Computed values

- h-BN, hydrogen dopant on a nitrogen site (HN), under the most favourable growth conditions for the dopant, Δμ_H = -0.71 eV and Δμ_N = -2.81 eV relative to the elemental phases: r2SCAN+rVV10 with HSE06 band edges (remark: an unsure finite-size correction; not checked against measurements) formation energy E_f of the defect with charge -2 for a Fermi level at the top of the valence band 15.72 eV
- bixbyite In2O3 [Ia-3], B on O's site, in the growth that favours it most, with chemical potentials relative to the elements of -2.19 eV for B and -3.07 eV for O: r2SCAN with HSE06 band edges + a hydrogenic model with r2SCAN's band mass (remark: not checked against measurements) formation energy E_f of the defect with charge +2 for a Fermi level at the top of the valence band -2.76 eV, formation energy E_f of the defect with charge +1 for a Fermi level at the top of the valence band -0.26 eV, formation energy E_f of the defect with charge 0 for a Fermi level at the top of the valence band 2.32 eV
- GaAl7N8 [Cm], Hf on Al's site, an ordered alloy, on the 4b site with 4 N neighbours at a mean 1.89 Å, in the growth that favours it most, with chemical potentials relative to the elements of -2.63 eV for Hf and -1.96 eV for Al: r2SCAN with HSE06 band edges + a polaron self-interaction correction (remark: not checked against measurements) formation energy E_f of the defect with charge 0 for a Fermi level at the top of the valence band 3.03 eV
- In₃AlAs₄ [P4̄3m], carbon dopant on an aluminum site (CAl), atomically ordered alloy, growth limit most favourable to defect formation, carbon and aluminum chemical potentials of 0 and -1.22 eV, respectively, measured from the elements: r2SCAN+rVV10 with HSE06 band edges (remark: not checked against measurements) formation energy E_f of the defect with charge +1 for a Fermi level at the top of the valence band 3.55 eV, formation energy E_f of the defect with charge 0 for a Fermi level at the top of the valence band 4.52 eV, formation energy E_f of the defect with charge -1 for a Fermi level at the top of the valence band 5.77 eV, formation energy with the Fermi level at midgap 4.07 eV
- zinc blende GeSi, bromine dopant on a germanium site (BrGe), chemical potentials referenced to the elemental phases: HSE06 (remark: not converged with the cell's size; not checked against measurements) formation energy E_f of the defect with charge -1 for a Fermi level at the top of the valence band 4.74 eV
- GeSi₃ [P4̄m2], gadolinium dopant on a silicon site (GdSi), an ordered alloy, on the 2g site with 2 Si + 2 Ge neighbours at a mean 2.38 Å, with chemical potentials relative to the elements of 0 eV for Gd and 0 eV for Si: r2SCAN with HSE06 band edges (remark: not converged with the cell's size; the guest's 4f shell is frozen; not checked against measurements) formation energy E_f of the defect with charge +1 for a Fermi level at the top of the valence band 1.81 eV, formation energy E_f of the defect with charge 0 for a Fermi level at the top of the valence band 2.10 eV, formation energy E_f of the defect with charge -1 for a Fermi level at the top of the valence band 2.65 eV, formation energy with the Fermi level at midgap 2.10 eV
- A-La₂O₃, palladium dopant on a lanthanum site (PdLa), under the most favourable growth conditions for the dopant, Δμ_Pd = -0.51 eV and Δμ_La = -7.53 eV relative to the elemental phases: r2SCAN with HSE06 band edges (remark: not checked against measurements) formation energy E_f of the defect with charge +3 for a Fermi level at the top of the valence band -1.10 eV, formation energy E_f of the defect with charge +2 for a Fermi level at the top of the valence band -0.28 eV, formation energy E_f of the defect with charge +1 for a Fermi level at the top of the valence band 0.57 eV, formation energy E_f of the defect with charge 0 for a Fermi level at the top of the valence band 2.19 eV, formation energy E_f of the defect with charge -1 for a Fermi level at the top of the valence band 3.55 eV, formation energy E_f of the defect with charge -2 for a Fermi level at the top of the valence band 6.99 eV
- B-Ta2O5 [C2/c], interstitial Ru, in the growth that favours it most, with chemical potentials relative to the elements of 0 eV for Ru: r2SCAN with HSE06 band edges (remark: a lower state may be missing; an unsure finite-size correction; not checked against measurements) formation energy E_f of the defect with charge +5 for a Fermi level at the top of the valence band -10.23 eV, formation energy E_f of the defect with charge +4 for a Fermi level at the top of the valence band -8.60 eV
- sinoite (Si₂ON₂), bismuth dopant on a silicon site (BiSi), under the most favourable growth conditions for the dopant, Δμ_Bi = 0 eV and Δμ_Si = -1.69 eV relative to the elemental phases: r2SCAN with HSE06 band edges (remark: not converged with the cell's size; an unsure finite-size correction; not checked against measurements) formation energy E_f of the defect with charge -3 for a Fermi level at the top of the valence band 20.62 eV, formation energy E_f of the defect with charge -4 for a Fermi level at the top of the valence band 26.32 eV, formation energy E_f of the defect with charge -5 for a Fermi level at the top of the valence band 33.33 eV
- B₄C [Cm], interstitial silicon (Siᵢ), best-case growth conditions for incorporation, μ_Si = -0.08 eV with the elemental standard state as zero: r2SCAN with HSE06 band edges (remark: a lower state may be missing; an unsure finite-size correction; not checked against measurements) formation energy E_f of the defect with charge +4 for a Fermi level at the top of the valence band 2.74 eV, formation energy E_f of the defect with charge +3 for a Fermi level at the top of the valence band 3.94 eV, formation energy E_f of the defect with charge +2 for a Fermi level at the top of the valence band 4.32 eV
- rutile TiO₂ [P4₂/mnm], interstitial argon (Arᵢ), best-case growth conditions for incorporation, μ_Ar = 0 eV with the elemental standard state as zero: r2SCAN with HSE06 band edges (remark: a lower state may be missing; not checked against measurements) formation energy E_f of the defect with charge +1 for a Fermi level at the top of the valence band 5.93 eV, formation energy E_f of the defect with charge 0 for a Fermi level at the top of the valence band 6.86 eV
- alpha-GeTe [R3m], O on Te's site, in the growth that favours it most, with chemical potentials relative to the elements of -2.85 eV for O and -0.08 eV for Te: r2SCAN+rVV10 with HSE06 band edges (remark: a lower state may be missing; not checked against measurements) formation energy E_f of the defect with charge -2 for a Fermi level at the top of the valence band 2.58 eV